Ni₂CoSi₆ (space group C2/m)
functional: r2SCAN
length of lattice vector a: 5.337 Å
lattice constant b: 5.339 Å
c-axis length: 8.455 Å

Rh₂TiSi (space group I4/mmm)
functional: HSE06
near-Fermi-level density of states (DOS, window half-width ≈ 0.4 eV): 0.164 states/eV per atom

Cr₂Ti₄C₃N₃ (space group P3m1), neutral Cr-on-Ti antisite (CrTi) (site 4 of 4), 48-atom cell, μi = μi(pure element)
functional: r2SCAN+rVV10
E_f: 2.7 eV

Ca₂SrTe₃ (space group Immm), (010) slab, d_slab = 9.6 Å
functional: SCAN+rVV10
theoretical bandgap: 2.2 eV

ZrRuIn (space group Cmcm), (001) surface, 11.0 Å film
functional: HSE06
remark: doubtful: it includes the strain energy of another functional's geometry
specific surface energy: 1.7 J m-2

TiSrF₆ (space group R3̄m), (112̄0) slab, d_slab = 3.6 Å
functional: HSE06
electron affinity χ: 3.7 eV

RuMo₅Nb₆ (space group Immm)
functional: r2SCAN
E_form: -0.2 eV atom⁻¹

AgAuPd, thin film exposing the (100) face, thickness ≈ 9 Å, indices referred to the ordered cell
functional: TASK
near-Fermi-level density of states (DOS, window half-width ≈ 0.2 eV): 0.307 states/eV per atom